First-principles data

TiN(100) (clean surface), reaction [C2H3O2]* + Mo(NtBu)2(NMe2)2 → NMe2* + [C2H3O2]Mo(NtBu)2(NMe2)* (Mo(NtBu)2(NMe2)2 = bis(tert-butylimido)bis(dimethylamido)molybdenum) at a full inhibitor layer of acetic acid (bound by AcOH → C2H3O2* + ½ H2; 5.6 per nm²), supercell area 1.78 nm², p_gas = 10 Pa by transition-state theory on r²SCAN+rVV10 (remark: not checked against measurements; from a constrained structure, not a true saddle; with estimated vibrations) -> log10 of the reaction probability per surface collision at 250 °C -43.2
bare W(110) surface, reaction HfCp2Me2 → C12H15Hf* + H* (by C-H scission; HfCp2Me2 = bis(cyclopentadienyl)dimethylhafnium), supercell area 1.13 nm², p_gas = 10 Pa by transition-state theory on optB88-vdW//r²SCAN+rVV10 (remark: r2SCAN+rVV10 missed its lab check on sticking probabilities; a higher saddle may lie on the way; a lower path may exist; with estimated vibrations) -> log10 of the reaction probability per surface collision at 250 °C 0.0
bare Ru(0001) surface, reaction SiH(NMe2)3 → Si(NMe2)3* + H* (SiH(NMe2)3 = tris(dimethylamino)silane), supercell area 1.01 nm², p_gas = 10 Pa by transition-state theory on r²SCAN+rVV10 (remark: this method missed its lab check on sticking probabilities; an upper limit; no saddle was found) -> log10 of the reaction probability per surface collision at 250 °C 0.0